At the r2SCAN level, Cs<sub>3</sub>(B<sub>12</sub>H<sub>12</sub>)I (space group R-3m) shows an elastic constant (C11) of 22.6 GPa, an elastic constant (C12) of 7.4 GPa, an elastic constant (C13) of 9.3 GPa, an elastic constant (C33) of 18.6 GPa, an elastic constant (C44) of 10.7 GPa and an elastic constant (C14) of 1.5 GPa.
At the r2SCAN level, MnCo<sub>2</sub>InN (manganese cobalt indium nitride) (space group P4/mmm) shows an elastic constant (C11) of 281 GPa, an elastic constant (C12) of 142 GPa, an elastic constant (C13) of 96.8 GPa, an elastic constant (C33) of 373 GPa, an elastic constant (C44) of 63.8 GPa and an elastic constant (C66) of 114 GPa.
At the r2SCAN level, Ca<sub>10</sub>(PO<sub>4</sub>)<sub>6</sub>Se (space group P-3) shows an elastic constant (C11) of 136 GPa, an elastic constant (C12) of 49.2 GPa, an elastic constant (C13) of 66.4 GPa, an elastic constant (C33) of 177 GPa, an elastic constant (C44) of 47.5 GPa and an elastic constant (C14) of -0.8 GPa.
At the r2SCAN level, HoScO3 (space group Pnma) shows an elastic constant (C11) of 366 GPa, an elastic constant (C12) of 131 GPa, an elastic constant (C13) of 131 GPa, an elastic constant (C22) of 235 GPa, an elastic constant (C23) of 118 GPa and an elastic constant (C33) of 311 GPa.
According to r2SCAN, Mn<sub>5</sub>C<sub>2</sub> (manganese carbide) (space group C2/c) has an elastic constant (C46) of -14.6 GPa.
At the r2SCAN level, intermetallic AgZn<sub>7</sub>Al<sub>12</sub> (space group R-3) shows an elastic constant (C15) of -1.9 GPa.
At the r2SCAN level, Hf<sub>4</sub>NiCuP<sub>2</sub> (hafnium nickel copper phosphide) (space group Pm) shows an elastic constant (C46) of 12.6 GPa.
According to r2SCAN+rVV10, C<sub>38</sub>H<sub>30</sub>S<sub>2</sub> (space group P-1) has an elastic constant (C11) of 15.5 GPa, an elastic constant (C12) of 5.6 GPa, an elastic constant (C13) of 9.7 GPa, an elastic constant (C22) of 26.0 GPa, an elastic constant (C23) of 8.1 GPa and an elastic constant (C33) of 28.1 GPa.
At the r2SCAN level, GdPd<sub>2</sub>O<sub>4</sub> (gadolinium palladium oxide) (space group I4<sub>1</sub>/a) shows an elastic constant (C16) of 28.8 GPa.
According to r2SCAN, BaLaAl2Ge (space group Cmcm) has an elastic constant (C11) of 89.5 GPa, an elastic constant (C12) of 14.3 GPa, an elastic constant (C13) of 30.2 GPa, an elastic constant (C22) of 52.1 GPa, an elastic constant (C23) of 20.4 GPa and an elastic constant (C33) of 85.4 GPa.
According to r2SCAN, langasite-type Ca<sub>3</sub>Al<sub>3</sub>NbSi<sub>2</sub>O<sub>14</sub> has an elastic constant (C11) of 163 GPa, an elastic constant (C12) of 73.7 GPa, an elastic constant (C13) of 79.6 GPa, an elastic constant (C33) of 240 GPa, an elastic constant (C44) of 50.2 GPa and an elastic constant (C14) of -1.7 GPa.
According to r2SCAN, Ba<sub>2</sub>BiV<sub>3</sub>O<sub>11</sub> (barium bismuth vanadium oxide) (space group P2<sub>1</sub>/c) has an elastic constant (C44) of 14.1 GPa, an elastic constant (C55) of 19.4 GPa, an elastic constant (C66) of 25.4 GPa, an elastic constant (C15) of 15.4 GPa, an elastic constant (C25) of -0.4 GPa and an elastic constant (C35) of -5.8 GPa.
At the r2SCAN level, intermetallic FeCo<sub>5</sub>Ga<sub>2</sub> (space group I4/mmm) shows an elastic constant (C11) of 331 GPa, an elastic constant (C12) of 64.9 GPa, an elastic constant (C13) of 142 GPa, an elastic constant (C33) of 257 GPa, an elastic constant (C44) of 126 GPa and an elastic constant (C66) of 54.8 GPa.
At the r2SCAN+rVV10 level, Cs2ZrAs2 (space group Ibam) (remark: elastically unstable) shows an elastic constant (C44) of -0.6 GPa, an elastic constant (C55) of 8.6 GPa and an elastic constant (C66) of 3.0 GPa.
According to r2SCAN, MoB<sub>2</sub>O<sub>6</sub> (space group Ibam) has an elastic constant (C11) of 129 GPa, an elastic constant (C12) of 6.2 GPa, an elastic constant (C13) of 10.2 GPa, an elastic constant (C22) of 126 GPa, an elastic constant (C23) of 55.3 GPa and an elastic constant (C33) of 188 GPa.
According to r2SCAN+rVV10, Y6SnBi2Te3 (space group C2/m) has an elastic constant (C46) of -9.5 GPa.
At the r2SCAN level, Cu<sub>2</sub>ScF<sub>8</sub> (copper scandium fluoride) (space group C2/m) shows an elastic constant (C11) of 150 GPa, an elastic constant (C12) of 46.1 GPa, an elastic constant (C13) of 45.3 GPa, an elastic constant (C22) of 210 GPa, an elastic constant (C23) of 49.4 GPa and an elastic constant (C33) of 117 GPa.
According to r2SCAN, intermetallic Ca<sub>6</sub>AgAu (space group I4/mmm) has an elastic constant (C11) of 37.8 GPa, an elastic constant (C12) of 24.3 GPa, an elastic constant (C13) of 17.1 GPa, an elastic constant (C33) of 40.7 GPa, an elastic constant (C44) of 13.3 GPa and an elastic constant (C66) of 19.9 GPa.
At the r2SCAN level, NdAsS (space group Pnma) shows an elastic constant (C44) of 83.7 GPa, an elastic constant (C55) of 41.0 GPa and an elastic constant (C66) of 41.5 GPa.
According to r2SCAN, AgMnCrS4 (space group Imma) has an elastic constant (C44) of 33.4 GPa, an elastic constant (C55) of 33.9 GPa and an elastic constant (C66) of 19.7 GPa.
According to r2SCAN+rVV10, BiTaF<sub>8</sub> (bismuth tantalum fluoride) (space group P2<sub>1</sub>/m) has an elastic constant (C46) of -2.2 GPa.
According to r2SCAN+U, MgNb<sub>4</sub>VO<sub>12</sub> (magnesium niobium vanadium oxide) (space group P1) has an elastic constant (C24) of 10.9 GPa, an elastic constant (C25) of 5.8 GPa, an elastic constant (C26) of -6.6 GPa, an elastic constant (C34) of -7.3 GPa, an elastic constant (C35) of -10.5 GPa and an elastic constant (C36) of -0.8 GPa.
According to r2SCAN, AgBO<sub>2</sub> (space group C2/m) (remark: elastically unstable) has an elastic constant (C44) of 6.1 GPa, an elastic constant (C55) of 56.0 GPa, an elastic constant (C66) of 4.4 GPa, an elastic constant (C15) of 34.9 GPa, an elastic constant (C25) of 11.1 GPa and an elastic constant (C35) of 60.6 GPa.
According to r2SCAN, Ca2YNbO6 (space group P21/c) has an elastic constant (C44) of 83.1 GPa, an elastic constant (C55) of 71.0 GPa, an elastic constant (C66) of 87.1 GPa, an elastic constant (C15) of 0.1 GPa, an elastic constant (C25) of 14.3 GPa and an elastic constant (C35) of -17.0 GPa.